DFT results

We ran SevenNet-0 (machine-learned potential) on Vac_{Sb}× in Cs₅CuSb₂ (R-3m, #166) (32 atoms per supercell, pure elements as reference) and found that its E_f is 1.69 eV.
We ran WC on S substituting for O in delafossite CuInO2 (R-3m) (12.5% S) and found that its theoretical maximum gap around the Fermi energy is 0.442 eV and its theoretical electronic gap between occupied and empty levels is 0.442 eV.
When BrCl₂CsPb (P4/mbm, #127) is calculated with DFT (PBEsol), the volume per atom is 35.6 A^3/atom.
We ran MEAM (force field) on Co₆V₇ (R-3m, #166) and found that its volume per atom is 12.3 A^3/atom.
When In_{Mg} in MgP₄Si₂Zn (I-4, #82) (1 of 5 replaced) is calculated with HSE06 hybrid DFT (remark: doubtful: it includes the strain energy of another functional's geometry), the ΔE_sub is 1.93 eV.
When the (110) surface plane of AsLa₂Se (P4/mmm, #123) (t_film = 12.1 Å) is calculated with optB88-vdW, the work function φ is 2.93 eV.
When Vac_{Al}× (site 4 of 4) in Al₅GaN₈Sc₂ (Cm, #8) (64 atoms per supercell, pure elements as reference) is calculated with MACE-MPA-0 (machine-learned potential), the E_f is 6.15 eV.
When Cu_{Ga} in Ba₃Ga₂Si₄ (C2/m, #12) (1 of 6 replaced) is calculated with BEEF-vdW (remark: doubtful: it includes the strain energy of another functional's geometry), the ΔE_sub is -0.18 eV.
We ran BEEF-vdW on a (0001) film of TiCo3 (about 8 Å thick, with Mn for the outermost Ti) and found that its net spin moment is 1.14 μB per atom.
We ran r2SCAN meta-GGA on the (001) surface plane of O₃PTl (P2₁/c, #14) (t_film = 12.1 Å) and found that its E_vac − E_CBM is 2.37 eV.
When the (11-20) surface of Cu4GaTe5 (R3m) (4.2 Å film) is calculated with optB88-vdW (remark: doubtful), the DOS within ~0.2 eV of E_F is 0.588 states/eV per atom.
When K substituting for Ba in cubic BaFeO3 (Pm-3m) (1 in 8) is calculated with r2SCAN meta-GGA, the cell parameter a is 3.919 angstrom, the avg. dopant–NN distance (12 neighbors) is 2.779 angstrom and the ΔV_atom/V_atom is -1.572 %.
When Pd substituting for Ir (site 3 of 4) in V2IrCoGe2 (Pm) (1 in 8) is calculated with vdW-DF2 (remark: doubtful: it includes the strain energy of another functional's geometry), the ΔE_sub is 1.18 eV.
When a (10-10) film of Ti3In3Al2 (about 13 Å thick (on the ordered crystal's own axes), with Ga for the outermost Al) is calculated with HSE06 hybrid DFT, the DOS within ~0.2 eV of E_F is 0.387 states/eV per atom.
We ran vdW-DF3-opt2 on Li_{Cu} (next to 4 Al and 4 Cu) in D03 AlCu₃ (16.7% Li doping) and found that its DOS within ~0.4 eV of E_F is 0.269 states/eV per atom.
When K2Ag2TiS4 (P1) is calculated with r2SCAN meta-GGA, the strong-absorption onset (α = 10 μm⁻¹) is 2.249 eV, the optical reflectance for 589 nm light is 22.25 %, the refractive index at a wavelength of 589 nm is 2.735, the 589 nm extinction coefficient is 0.347, the refractive index at a wavelength of 193 nm is 1.853 and the 193 nm extinction coefficient is 1.135.
When FeHfMgSc (P4mm, #99) is calculated with r2SCAN+rVV10, the volume per atom is 19.1 A^3/atom.
When MnPbTeO6 (P312) is calculated with r2SCAN meta-GGA (remark: not the ground state), the maximum local spin moment is 2.629 μ_B.
When the (10-10) surface plane of Al₃Ca₃IrSi₂ (P-62m, #189) (t_film = 17.8 Å) is calculated with rVV10, the surface energy is 1.12 J m-2.
When Zn substituting for In (site 2 of 2) in Rb4In2S5 (P-1) (1 in 8) is calculated with r2SCAN meta-GGA, the total spin magnetic moment of the cell is 1 μ_B and the maximum local spin moment is 0.391 μ_B.
We ran MACE-MPA-0 (machine-learned potential) on Vac_{Ta}× in AlFe₂Ta (P4/mmm, #123) (32 atoms per supercell, pure elements as reference) and found that its E_f is 3.37 eV.
When BaGe₂Sr (Pmc2₁, #26) is calculated with r2SCAN meta-GGA, the cell parameter a is 4.231 angstrom, the b-axis lattice constant is 6.325 angstrom and the c-axis lattice parameter is 9.197 angstrom.
We ran DFT (PBEsol) on Vac_{Ta}× (next to 12 Al) in Al₅CuTa₂ (P4/mmm, #123) (32 atoms per supercell, pure elements as reference) and found that its E_f is 1.04 eV.
We ran r2SCAN meta-GGA on B₆Ge₂Ir₆Sn (Fmmm, #69) and found that its theoretical band gap is 0.00 eV.